First-principles data

* Ni2PtS [I4/mmm]: r2SCAN compression modulus 51 GPa
* Y5AgAlBi [Fmmm], V_Bi (q = 0) center: r2SCAN ΔM_tot per vacancy 0.00 Bohr magnetons
* LaLu(BO3)2 [Pmc21]: r2SCAN formation energy -3.3 eV atom⁻¹
* YPdAu(110) slab [I4mm], sites: 2: RPA, on RPBE's structures adsorption energy ΔE_ads of H at the random-phase approximation (RPA) level -0.24 eV, RPA adsorption energy of CO -0.65 eV, RPA relative adsorption energy E_ad(H) − E_ad(CO) 0.41 eV
* Ni2In2Al [P-3m1]: PBEsol shear modulus of elasticity 64 GPa, Young's modulus of elasticity 163 GPa
* Ca3GeO4(O2) [Pnma]: HSE06 theoretical energy band gap 5.0 eV
* Fe5Te4 [I4/m]: r2SCAN atomic volume 20 Å^3/atom
* CaZrGe [P4/nmm]: PBEsol formation energy -0.6 eV atom⁻¹
* Zn2PtO4 [Cm]: derived from HSE06, and from the study of doping limits (r²SCAN, against HSE06's band edges) width of the Fermi-level window between the doping limits 0.72 eV
* W2Pt4Cu [I4/mmm]: r2SCAN compression modulus 263 GPa
* K2SbOF5 [P2_1/m]: r2SCAN crystal density 3.73 g/cm^3, energy relative to the most stable decomposition products 19 meV/atom, atomisation energy per atom 3.91 eV atom⁻¹
* Hf2AlGe [Amm2]: PBEsol shear modulus of elasticity 71 GPa, Young's modulus of elasticity 181 GPa
* Na3GaAs2 [Ibam]: r2SCAN atomic volume 24 Å^3/atom
* PdV2O6 [C2/c]: r²SCAN+U+rVV10 atomic volume 14 Å^3/atom
* trirutile Ta2VO6: r²SCAN+U shear modulus of elasticity 93 GPa, Young's modulus of elasticity 243 GPa
* KLa3TeSe2 [P4/nmm]: r²SCAN+rVV10 atomic volume 36 Å^3/atom